DFT results

Formula & Symmetry & Case & Theory & Remark & Result \\
\hline
Co$_{15}$W$_{4}$ & P6$_{3}$/m, hexagonal & - & r2SCAN & - & maximum local magnetic moment 1.66 μB; magnetization 0.59 T; magnitude of the spin polarisation P at the Fermi energy 33 % \\
Cr3Se4 & Fd-3m & - & r2SCAN & - & net spin moment 1.4 μ_B/atom \\
Rb2PdAu2 & Cmce & - & r2SCAN+rVV10 & - & net spin moment 0.0 μ_B/atom \\
HgBi$_{2}$O$_{2}$S$_{2}$ & P$\bar{4}$m2, tetragonal & neutral Bi-site vacancy (VBi), Bi-rich conditions & r2SCAN & - & formation enthalpy 4.2 eV \\
Al$_{6}$ZnAs$_{4}$Se$_{2}$S$_{2}$ & I$\bar{4}$m2, tetragonal & - & r2SCAN+rVV10 & - & ρ$_{calc}$ 3.64 g/cc; cohesive energy E$_{c}$ 4.00 eV/atom \\
HfSrGeO$_{5}$ & C2/c, monoclinic & - & r2SCAN & - & net spin moment 0.0 μ_B/atom \\
ScLiTe$_{2}$ & R$\bar{3}$m, rhombohedral & - & r2SCAN+rVV10 & - & E$_{f}$ -1.4 eV/atom \\
Al$_{23}$B$_{50}$ & P$\bar{1}$, triclinic & - & r2SCAN & - & net spin moment 0.0 μ_B/atom \\
LiSm$_{2}$FeO$_{6}$ & P2$_{1}$/c & - & r2SCAN+U & 4f levels left out & calculated E$_{gap}$ 1.8 eV \\
Ga$_{3}$In$_{8}$N$_{11}$ & P2$_{1}$, monoclinic & - & r2SCAN & - & net spin moment 0.0 μ_B/atom \\
BiLi$_{2}$SbS$_{4}$ & Pmn2$_{1}$, orthorhombic & (103) surface & r2SCAN+D4 & - & specific surface energy 0.4 J m-2 \\
FeHf$_{5}$Sb$_{2}$ & I4/mcm, tetragonal & - & r2SCAN & - & lowest formation energy of an A$_{B}$ + B$_{A}$ antisite defect pair 0.81 eV \\